Calculated properties

NaSr2AcTe2Se2 [P2/m], [010] axis strained uniaxially by +2% by r2SCAN (remark: without LO-TO splitting) → highest optical phonon frequency at Γ 170 cm^-1
Na4H2O2BrCl [Pm] by HSE06+BSE → binding energy E_b of the lowest-energy direct exciton 0.756 eV, spectral position of the lowest-energy bright exciton 4.283 eV, BSE refractive index at 589 nm 1.727
Mo6AlGe [Pm-3] by r2SCAN → lattice parameter along the a axis 4.940 angstrom, density ρ 9.303 g/cm3, avg. NN distance r_NN 2.542 angstrom
ScYPt2 [P4/mmm] by HSE06 → enthalpy of formation -1.35 eV atom⁻¹
RbKZnO2 [I4mm] by AK13 → computed bandgap 3.91 eV
LiCuSc2S4 [I-42m] by HSE06 → mean atomic volume 21.9 Å^3/atom
Au3ZnAl2 [P4/mmm] by PBEsol → min. optical phonon freq. at Γ (imag. as negative) 32.21 cm^-1
Al2WMo [Fm-3m] by PBEsol (remark: doubtful: the cell is unstable against strain in DFT) → C11 112.0 GPa, C12 232.6 GPa, C44 125.6 GPa
HfVSe3Te [P3m1], in the HfSnSe3Te lattice by HSE06+D3(BJ) → computed bandgap 0.00 eV
Sr3Se2Te [P-3m1] by PET-OMAD-S (machine-learned potential) → min. optical phonon freq. at Γ (imag. as negative) 70.69 cm^-1, κ_l,avg (300 K) 6.407 W/mK, phonon thermal conductivity perpendicular to the c-axis at 300 K 6.409 W/mK, lattice thermal conductivity in the c direction at 300 K 6.403 W/mK, orientation-averaged phonon thermal conductivity at 300 K for isotopically pure material 6.598 W/mK
PdTe2 [P-3m1], +2% uniaxial strain along [11-20], other dimensions held by PBEsol → near-Fermi-level density of states (DOS, window half-width ≈ 0.2 eV) 0.485 states/eV per atom, mean carrier speed at the Fermi energy 6.494 10⁵ m/s, strain-induced change in total energy 3.584 meV per atom, uniaxial stress (tension positive) 2.407 GPa
ordered In0.75Al0.25As [P3m1], (0001)-plane biaxial strain: -0.75% by PBEsol → min. optical phonon freq. at Γ (imag. as negative) 34.96 cm^-1
Rb2NaInCl6 [Fm-3m] by HSE06 → strong optical absorption onset E_onset at 10 μm⁻¹ 5.889 eV, reflectivity at 589 nm 6.140 %, 589 nm refractive index 1.659, imaginary part of the refractive index at 589 nm 0.000, 193 nm refractive index 1.779, imaginary part of the refractive index at 193 nm 0.246
PbAl2S4 [I422] by PBEsol+SOC → C13 23.24 GPa, C33 127.0 GPa, C44 25.17 GPa, Voigt-Reuss-Hill Poisson ratio ν_VRH 0.268, polycrystalline longitudinal sound velocity 4.278 km s⁻¹, transverse sound velocity v_t of the polycrystalline aggregate 2.409 km s⁻¹
SrGaSb [P3m1] by PBEsol (remark: doubtful) → low-frequency dielectric constant 30.4
CsBrF2 [R-3m], (0001)-plane biaxial strain: -1.5% by MS0 → computed bandgap 3.83 eV